Simulation summary

ordered In0.5Ga0.5Se (P4/nbm, #125) by DFT (LDA) (remark: doubtful: it includes the strain energy of another functional's geometry) -> ΔH_mix relative to InSe (I4/mcm) and GaSe (I4/mcm) 18.06 meV atom⁻¹
La2Pt3AuSn2Si2 (C2, #5) by DFT (LDA) (remark: doubtful: it includes the strain energy of another functional's geometry) -> ΔH_mix relative to La2Pt3AuSi4 (C2) and La2Pt3AuSn4 (C2) 84.03 meV atom⁻¹
PtNiGe2 (P2_1/m, #11), (0 1 0) surface, 5.4 Å thick by DFT-PBEsol -> nearest-neighbor distance averaged over all atoms 2.357 angstrom, film thickness measured between the outermost atomic centers 3.573 angstrom, minimum interatomic distance 2.296 angstrom
ordered FeS0.5Se0.5 (P4mm, #99), free-standing 2D crystal, 2L by rev-vdW-DF2 (remark: doubtful) -> nearest-neighbor distance averaged over all atoms 2.193 angstrom, z_max − z_min of the atomic positions 7.864 angstrom, average spacing between adjacent layers 5.250 angstrom
BaCdPF (P4/nmm, #129), (1 0 0) surface, 4.3 Å thick by HSE06@PBE -> calculated lowest direct band-gap energy E_dir 1.527 eV
Si2CGe (R3m) by DFT (LDA) -> density of states within about 0.2 eV of the Fermi energy 0.236 states/eV per atom, average v_F 8.210 10⁵ m/s
CsLiTeO4 (I-4, #82), tantalum substitutional on tellurium (Ta_Te), substituted fraction x = 1/4 by DFT-PBE -> total magnetization of the cell 0.999 μB, maximum site-projected spin moment 0.199 μB
Ag2Se (Cmcm, #63), (1 0 0) surface, 6.9 Å thick by DFT-PBEsol -> ionisation energy 5.23 eV